Computed values

formula	symmetry	system	method	remark	E$_f$ [eV/atom]
SnZrS$_2$Se$_2$	Pm, #6	-	MACE-MPA-0 (machine-learned potential)	doubtful: it includes the strain energy of another functional's geometry	-0.84
L10 GaTi	P4/mmm, #123	-	DFT (r2SCAN)	doubtful: it includes the strain energy of another functional's geometry	-0.53
ScNbN2Br2	-	sheet	MACE-MPA-0 (machine-learned potential)	-	-1.39
ordered In$_{0.5}$GaAl$_{0.5}$Se$_3$	Cm, #8	-	PBEsol+D3(BJ)	doubtful: it includes the strain energy of another functional's geometry	-0.50
In$_3$Ag$_2$	P$\bar{3}$m1, #164	-	PBE+D3(BJ)	-	0.04
Zr3Ta3C4Ge2	P3m1	-	rev-vdW-DF2	-	-0.04
MnFe2Ni9	Cmmm	-	MACE-MPA-0 (machine-learned potential)	-	-0.10
TaWS3Se	P3m1	-	DFT (LDA)	doubtful: it includes the strain energy of another functional's geometry	-1.02
Ni$_2$NBr	P$\bar{4}$m2, #115	-	DFT (LDA)	-	-0.01
NbTaMoC$_3$	P3m1, #156	-	DFT (r2SCAN)	-	-0.44
GeSc$_2$S$_4$	I$\bar{4}$m2, #119	-	DFT-PBE	-	-1.34
AlIn$_2$AsSb$_2$	P3m1, #156	-	MACE-MPA-0 (machine-learned potential)	-	-0.17
TaScP$_2$Cl$_2$	P$\bar{6}$m2, #187	-	SCAN	doubtful: it includes the strain energy of another functional's geometry	-0.49
InGaAlSb3	P3m1	-	PET-MAD-S 1.6 (machine-learned potential)	-	-0.23
PbSn$_2$Si	P$\bar{4}$m2, #115	-	DFT-PBEsol	-	0.21
AlB2N3	Cmcm	-	rev-vdW-DF2	-	-1.02
NaK$_5$Se$_3$	P$\bar{6}$2m, #189	-	DFT (LDA)	-	-0.95
MnNiSb	I$\bar{4}$m2, #119	-	SevenNet-l3i5 (machine-learned potential)	not the ground state	-0.24
YSnSbS$_4$	I$\bar{4}$m2, #119	-	DFT-PBEsol	-	-0.91
VHfTi$_2$Si$_8$	C222, #21	-	DFT (r2SCAN)	-	-0.47
ordered Sn$_2$Ge$_{0.5}$Si$_{0.5}$O$_4$	P3m1, #156	-	DFT-PBE	doubtful: it includes the strain energy of another functional's geometry	-1.36
ordered In$_{0.5}$Ga$_{1.5}$BP$_3$	P$\bar{4}$m2, #115	-	DFT-PBE	doubtful: it includes the strain energy of another functional's geometry	-0.17
Ni$_2$CoFe	Fm$\bar{3}$m, #225	-	DFT-PBE	-	0.11
PbZrSr$_2$O$_6$	Amm2, #38	-	SCAN	doubtful: it includes the strain energy of another functional's geometry	-2.74